bare Cu(111), reaction [C4H11O3Si]H* + Ru(EtCp)2 → [C4H11O3Si]Ru(EtCp)* + EtCpH (Ru(EtCp)2 = bis(ethylcyclopentadienyl)ruthenium) at a full inhibitor layer of butyltrihydroxysilane (bound by Si(nBu)(OH)3 → SiC4H11O3* + ½ H2; 5.4 per nm²), 1.48 nm² cell, gas at 10 Pa by transition-state theory on rev-vdW-DF2//r2SCAN+rVV10 (remark: not checked against measurements; from a constrained structure, not a true saddle; the reference layer relaxed to a lower form; with estimated vibrations) → log k (base 10, k in s⁻¹) for the surface reaction from the adsorbed state at 250 °C -51.2
W (110), bare, reaction Hf(NMe2)4 → C8H23HfN4* + H* (by C-H scission; Hf(NMe2)4 = tetrakis(dimethylamido)hafnium) at a full inhibitor layer of pentanenitrile (bound by BuCN → C5H8N* + ½ H2; 2.7 per nm²), less one molecule per cell,, 1.48 nm² surface unit cell by r2SCAN+rVV10 (remark: an unconfirmed saddle) → length of the reacting C–H bond in the transition-state structure 1.59 angstrom, length of the reacting H–W bond in the transition-state structure 1.85 angstrom, length of the reacting C–W bond in the transition-state structure 2.38 angstrom
bare cubic TaN(100), distorted, reaction MoCl5 → MoCl4* + Cl* at a full inhibitor layer of 3-hexyne (bound by hexyne → C6H9* + ½ H2; 3.2 per nm²), 1.54 nm² cell, gas at 10 Pa by transition-state theory on r2SCAN+rVV10 (remark: not checked against measurements; each molecule is taken to wait as the bound ion; from a constrained structure, not a true saddle; the adsorbed precursor is ionized, so this holds only at about one per cell; the ideal slab's distortion is peculiar to this cell; the inhibitors move aside, over an unknown barrier; the top may be a constrained point on the way into the layer; with estimated vibrations) → activation energy of the reaction from the adsorbed state, from the local Arrhenius slope at 400 °C 1.51 eV, log10 of the prefactor of the reaction from the adsorbed state in s⁻¹ at 400 °C 10.4, log k (base 10, k in s⁻¹) for the surface reaction from the adsorbed state at 400 °C -0.8, log10(forward TOF / s⁻¹) at 400 °C, without the back reaction -1.3
bare Co(0001), reaction Mo(cht)(CO)3 → C10H7MoO3* + H* (by C-H scission; Mo(cht)(CO)3 = tricarbonyl(cycloheptatriene)molybdenum), 0.84 nm² cell by RPBE//r2SCAN+rVV10 (remark: not checked against measurements; other bonds change too) → reaction energy to the adsorbed products, relative to the separated reactants 0.97 eV